Calculated properties

fluorinated rutile GeO2 (110) facet (initially 5.6 bridging and 5.6 terminal F/nm²) at a surface uptake of 7.5 HF/nm², 1.07 nm² surface cell; r2SCAN+rVV10 (remark: a rebuilt layer, which a real surface needn't reach; sensitive to the slab's thickness); mean Bader charge before the modification (lifted surface Ge bonded to 3 F of the added atoms): 2.65 e; mean Bader charge after the modification (lifted surface Ge bonded to 3 F of the added atoms): 2.75 e; mean length of the intact back bonds to O before the modification (lifted surface Ge bonded to 3 F of the added atoms): 1.863 Å; mean length of the intact back bonds to O after the modification (lifted surface Ge bonded to 3 F of the added atoms): 1.912 Å
HfZrO4 (space group Pc), F on O's site next to N on O's site, polar orthorhombic phase, Hf and Zr in alternate (001) planes, charge -1, spin 1/2, on the O site with 1 Hf and 2 Zr at a mean 2.11 Å and the O site with 2 Hf and 2 Zr at a mean 2.19 Å, about C1 symmetry; r2SCAN on HSE06 geometries; net spin on all the F atoms: 0.02 electrons; net spin on all the Hf atoms: 0.14 electrons; net spin on all the N atoms: 0.00 electrons; net spin on all the O atoms: 0.28 electrons; net spin on all the Zr atoms: 0.56 electrons
clean (001) surface of monoclinic ZrO2, ordered monolayer of the carboxylic acid C5H10O2 (R-COOH → RCOO* + H*, R = butyl, H* on a surface anion); BEEF-vdW on rev-vdW-DF2 geometries (remark: this kind of calculation missed its lab check; at one density or more, includes a rearrangement of the surface); packing density with the lowest energy per molecule (out of 2.48 and 3.73): 2.48 molecules/nm²
α-cristobalite SiO2(101) slab bearing 4.9 single silanols (≡Si-OH) per square nanometer of surface, band of the bend of OH bonded to Si (the lower in wavenumber of 2 such; 2 modes per cell) at the reacting site before the step Al-O-H* + HfCl4 → Al-O-HfCl3* + HCl (earlier: AlMe3 monomer binds at O-H and loses Me as CH4, then H2O replaces the grafted group's Me with OH, releasing CH4 (twice)), cell area 1.6 nm²; DFT-PBEsol (remark: such values missed their lab check in r2SCAN+rVV10; less sure, as it couples to atoms that were held); harmonic wavenumber (intensity-weighted mean): 836 cm-1
CuCl(110), top Cu atom (originally bonded to 3 Cl) carrying 1 py (py = pyridine), 1.60 nm² surface cell; r2SCAN+rVV10 (remark: the whole slab distorted, so it may not be the real surface); Bader charge of the Cu atom: 0.63 e; total Bader charge of the ligands: 0.08 e; outward displacement of the Cu atom: 0.40 Å; length of the Cu atom's shortest bond to the surface: 2.32 Å; number of the Cu atom's remaining bonds to the surface: 3
HCOOH(ads) → HCO(ads) + OH(ads) on I-covered Mo(110), initial I coverage 5.3 atoms nm⁻², surface cell area 1.12 nm²; rev-vdW-DF2 (remark: the layer rearranges into a higher form than its reference, and a lower one may exist); C-O distance in the transition state (breaking bond): 1.87 Å; magnitude of the transition state's imaginary frequency (rigid slab): 369 cm-1; net Bader charge on the adsorbate in the transition state: -1.22 e; zero-point correction to the forward barrier: -0.06 eV
hafnon (HfSiO4), Hf-site Co (Co_Hf), charge 0, spin 5/2, about Cs symmetry, nucleus: Co with 6 O at 1.98 to 2.12 Å, part of the defect and with the most spin; PBEsol on HSE06 geometries (remark: transition-metal guests' couplings missed their lab check; the orbital term is left out, and may be large); isotropic ⁵⁹Co hyperfine coupling a: -114 MHz; axial ⁵⁹Co hyperfine coupling b (A∥ = a + 2b): 13.5 MHz
OH-terminated 4H-SiC(0001) (one OH per surface Si atom), band of the torsion of OH bonded to Si (mixed with the motion of the slab's own bonds; 2 modes per cell) at the reacting site before the step O-H* + MoO2Cl2 → O-MoO2Cl* + HCl, cell area 1.0 nm²; DFT-PBEsol (remark: not checked against measurements; an idealized termination; less sure, as it couples to atoms that were held); infrared intensity (per cell, field normal to the surface): 0.1 km/mol
TaN (space group #189), Al in an interstitial position (Al_i); optB86b-vdW on r2SCAN geometries (remark: not checked against measurements; may not be converged with the cell's size); solution energy (against bulk Al): 7.80 eV
atomic H adsorbed on Ru/Si-terminated CsCl-type RuSi(110) precovered with 8.2 CH3 per nm², surface cell area 0.97 nm²; rev-vdW-DF2 (remark: the surface itself rearranges); net Bader charge on the adsorbate: -0.15 e; work function change on adsorption: 0.10 eV; highest harmonic wavenumber of the adsorbate: 1994 cm-1
Ga vacancy (V_Ga) near the heterojunction of pseudomorphic Al0.25Ga0.75N with GaN(0001), GaN side of interface 2, the N-face (000-1) of GaN facing Al0.25Ga0.75N, 1.6 Å in, 4 N neighbours; DFT-HSE06 (remark: one site in one model; the defect moves or rebonds away from this site; a broken-symmetry spin state; this method missed its lab check); effective correlation energy U (charge +2): -0.11 eV; effective correlation energy U (charge +1): -0.18 eV
(Mg, Mo) co-doped monoclinic HfO2 (P21/c) with 3.12% Mg and 3.12% Mo on the cation sites, no applied stress, one SQS realization with cell contents Hf30MgMoO64; r2SCAN+rVV10; effective coordination number of O: 3.4; mean bond length of O: 2.116 Å
orthorhombic (Pca2_1) Hf0.5Zr0.5O2(001) ferroelectric capacitor with Rh(110) electrodes at zero bias, monodomain ordered-alloy ferroelectric 8 cation layers thick, fcc Rh constrained to its in-plane lattice, abrupt interfaces, polarization with respect to Fm-3m fluorite; PBEsol on r2SCAN+rVV10 geometries (remark: the same calculation in r2SCAN+rVV10 missed its lab check; includes any change in the interface's bonding); change in the electron barrier on polarization switching (pointing away from the electrode minus toward it): -0.39 eV
subsurface interstitial S under the Sc-terminated ScSi(010) surface, axes c < a < b, 1.7 S atoms/nm², most stable site 2.15 to 4.3 Å deep; BEEF-vdW on rescaled rev-vdW-DF2 geometries (remark: the same calculation in rev-vdW-DF2 missed its lab check on pure metals; metastable, as a structure with a displaced host atom lies over 1 eV lower); absorption energy (S taken from gaseous H2S minus H2, negative if exothermic): 0.67 eV; energy relative to S on the surface: 2.82 eV
Ir (space group #225), Al on one Ir site paired with F displaced from the center of a second, vacant Ir site, cell with 108 lattice sites, actual separation 4.23 Å, nominal site separation 3.85 Å, no bridging host atom, F 3-fold coordinated to Ir; DFT-r2SCAN; change in the relaxation volume on pairing: 0.2 Å³; largest displacement of a host atom: 0.07 Å; Bader charge of Al: 2.24 e; shortest Al-Ir distance: 2.70 Å; displacement of Al off the lattice site: 0.02 Å; Bader charge of F: -0.65 e
one Co atom coadsorbed with 0.25 monolayer of I on Cu(111); r2SCAN+rVV10 (remark: not checked against measurements; the added element's arrangement is assumed); hopping diffusion barrier in the easiest direction: 0.178 eV